TaPt2Cu (Pmmm) by EAM (force field) => GH 42.10 GPa, VRH-averaged elastic modulus E 118.2 GPa, ν (Hill average) 0.404, polycrystalline longitudinal sound velocity 3.811 km s⁻¹, vt (polycrystal) 1.528 km s⁻¹, θD from elastic constants 210.8 K
Ca6S2Se3 (C2/m) by DFT-HSE06 => frequency of the highest optical mode at Γ in the computed cell 254.3 cm⁻¹, mixing energy relative to Ca6S5 and Ca6Se5 in the C2/m structure 6.766 meV atom⁻¹
Cd6S7Zn (R3m) by PET-OMat-S (machine-learned potential) (remark: without LO-TO splitting) => highest phonon wavenumber at q = 0 (without LO–TO splitting) 304 cm⁻¹
FLuS (P4/nmm) by GAM => static dielectric constant κ 22
Pd9TaV2 (P-3m1) by BLYP => DOS near EF (about ±0.4 eV) 0.787 states/eV per atom, spin polarization near the Fermi level 80.32 %, maximum local spin moment 1.974 Bohr magnetons
Ag2CaGa4Y (Amm2) by DFT-PBEsol => electron-phonon resistivity at 300 K 25 μΩ·cm
NiGe (Pm-3m) by r2SCAN+rVV10 => calculated Eg 0.0 eV
GaSnTi4 (P-6m2), (11-20) plane strained biaxially by -1.5% by DFT-r2SCAN => lowest zone-center optical phonon frequency (negative if imaginary) 89.80 cm⁻¹
Al2GaN4Sc (P2/m) by DFT-PBEsol => volume 9 A^3/atom
Mg3ZnO4 (P-6m2), at 6 GPa by DFT-r2SCAN => volume 11 A^3/atom
Ni8Sn (I4/mmm), (001) plane strained biaxially by +1.5% by HSE03 (remark: doubtful: it relaxed to a cell whose proportions differ from the given one's by over 8%) => volume 12 A^3/atom
Li2ZnThTe4 (P2/m) by DFT-HSE06 => conduction-band effective mass 0.39 mₑ